{"formula": "O18Sc2Se6Sr3", "sg": "R-3c", "xc": "DFT (r2SCAN)", "bulk modulus [GPa]": 48}
{"formula": "Nb2Ru3Sc", "sg": "P4/mmm", "xc": "DFT (r2SCAN)", "bulk modulus [GPa]": 208}
{"formula": "Al5Pd6", "sg": "Immm", "xc": "DFT (r2SCAN)", "colour CIELAB (L*)": 82, "colour CIELAB (a*)": 3, "colour CIELAB (b*)": 20, "colour CIELAB (C*)": 20}
{"formula": "LaMgIn2", "sg": "Cmcm", "xc": "DFT (r2SCAN)", "states at the Fermi level [per eV per atom]": 0.52}
{"formula": "CoGa2Mg", "sg": "P21/c", "xc": "DFT (r2SCAN)", "elastic constant (C44) [GPa]": 69.9, "elastic constant (C55) [GPa]": 73.2, "elastic constant (C66) [GPa]": 63.3, "elastic constant (C15) [GPa]": 0.7, "elastic constant (C25) [GPa]": 3.3, "elastic constant (C35) [GPa]": 17.1}
{"formula": "AgAmP2Zn", "sg": "P3m1", "xc": "DFT (r2SCAN)", "states at the Fermi level [per eV per atom]": 0.48}
{"formula": "CrInTe3", "sg": "P21/m", "xc": "r2SCAN+rVV10", "band centre from the Fermi level (filled shells, Te 5s) [eV]": -11.16, "electrons per atom (filled shells, Te 5p)": 4.4, "band centre from the Fermi level (filled shells, Te 5p) [eV]": -2.65}
{"formula": "Pb2Mn3(HPO4)2(PO4)2", "sg": "P21/c", "xc": "r2SCAN+U", "shear modulus [GPa]": 27.8, "Young's modulus [GPa]": 72.3, "Poisson ratio": 0.30, "density [g/cm³]": 4.77, "hydrostatic bulk modulus [GPa]": 55.7, "universal anisotropy index": 1.5}